CsVN2 (space group Fd-3m, cubic), at 300 K by r2SCAN -> frequency ω at which the normalized cumulative κL of 100 nm grains reaches 50% 218 cm^-1, frequency ω at which the normalized cumulative κL of 100 nm grains reaches 90% 386 cm^-1
RbCaSb (space group P4/nmm), at 600 K by r2SCAN+rVV10 -> frequency ω at which the normalized cumulative κL of 100 nm grains reaches 50% 48 cm^-1, frequency ω at which the normalized cumulative κL of 100 nm grains reaches 90% 186 cm^-1
PtS (space group P42/m), at 600 K by r2SCAN -> frequency ω at which the normalized cumulative κL of 100 nm grains reaches 50% 82 cm^-1, frequency ω at which the normalized cumulative κL of 100 nm grains reaches 90% 138 cm^-1
Ba2InNbO6 (space group Fm-3m, cubic), at 300 K by r2SCAN -> frequency ω at which the normalized cumulative κL of 100 nm grains reaches 50% 131 cm^-1, frequency ω at which the normalized cumulative κL of 100 nm grains reaches 90% 255 cm^-1
SrMgSi (space group Pnma, orthorhombic), at 600 K by r2SCAN -> frequency ω at which the normalized cumulative κL of 100 nm grains reaches 50% 60 cm^-1, frequency ω at which the normalized cumulative κL of 100 nm grains reaches 90% 189 cm^-1
Ga2GeO4F2 (space group Pnma, orthorhombic), at 600 K by r2SCAN -> frequency ω at which the normalized cumulative κL of 100 nm grains reaches 50% 78 cm^-1, frequency ω at which the normalized cumulative κL of 100 nm grains reaches 90% 230 cm^-1
HgZn2Se3 (space group Cc, monoclinic), at 300 K by r2SCAN+rVV10 -> frequency ω at which the normalized cumulative κL of 100 nm grains reaches 50% 59 cm^-1, frequency ω at which the normalized cumulative κL of 100 nm grains reaches 90% 107 cm^-1
LiLaO2 (space group P21/c, monoclinic), at 300 K by r2SCAN -> frequency ω at which the normalized cumulative κL of 100 nm grains reaches 50% 64 cm^-1, frequency ω at which the normalized cumulative κL of 100 nm grains reaches 90% 312 cm^-1